Compound  Space group  System  Theory  Remark  Result
Ir  Fm-3m  cleavage through a sheet of Sn on Ir sites in the (111) plane, 3.91 Sn per nm² or 1 per 4 primitive cells of the plane, neutral cell, cut between atomic planes 2.22 Å apart  r2SCAN meta-GGA  -  cleavage stress σ at an opening of 0.25 Å (unrelaxed) 31.3 GPa; cleavage stress σ at an opening of 0.45 Å (unrelaxed) 35.7 GPa; cleavage stress σ at an opening of 0.65 Å (unrelaxed) 32.4 GPa; cleavage stress σ at an opening of 0.9 Å (unrelaxed) 25.3 GPa; cleavage stress σ at an opening of 1.4 Å (unrelaxed) 12.9 GPa; cleavage stress σ at an opening of 2.2 Å (unrelaxed) 3.70 GPa
zirconium oxide  P2<sub>1</sub>/c  (010) cleavage, baddeleyite-type, setting with a < b < c and β = 99°, cut at an interlayer spacing of 0.08 Å, O termination on both faces  r2SCAN meta-GGA  -  cleavage stress σ at an opening of 0.15 Å (unrelaxed) 22.6 GPa; cleavage stress σ at an opening of 0.3 Å (unrelaxed) 35.6 GPa; cleavage stress σ at an opening of 0.45 Å (unrelaxed) 41.4 GPa; cleavage stress σ at an opening of 0.56 Å (unrelaxed) 42.5 GPa; cleavage stress σ at an opening of 0.6 Å (unrelaxed) 42.3 GPa; cleavage stress σ at an opening of 0.8 Å (unrelaxed) 38.9 GPa
cadmium metal  P6<sub>3</sub>/mmc  (10-10) cleavage, fracture between adjacent planes of atoms initially 1.71 Å apart  r2SCAN meta-GGA  -  cleavage stress σ at an opening of 1.05 Å (unrelaxed) 6.52 GPa; cleavage stress σ at an opening of 1.4 Å (unrelaxed) 4.43 GPa; cleavage stress σ at an opening of 1.9 Å (unrelaxed) 2.56 GPa; cleavage stress σ at an opening of 2.6 Å (unrelaxed) 1.23 GPa; cleavage stress σ at an opening of 3.6 Å (unrelaxed) 0.38 GPa
TiB2  P6/mmm  cleavage on the (10-10) plane, AlB2-type structure, cut between atomic planes 0.87 Å apart, with B outermost on one side and Ti on the other  r2SCAN meta-GGA  r2SCAN probably overstates the clean faces' magnetism  cleavage stress σ at an opening of 0.15 Å (unrelaxed) 38.6 GPa; cleavage stress σ at an opening of 0.3 Å (unrelaxed) 58.5 GPa; cleavage stress σ at an opening of 0.45 Å (unrelaxed) 66.5 GPa; cleavage stress σ at an opening of 0.53 Å (unrelaxed) 67.4 GPa; cleavage stress σ at an opening of 0.6 Å (unrelaxed) 66.9 GPa; cleavage stress σ at an opening of 0.8 Å (unrelaxed) 60.8 GPa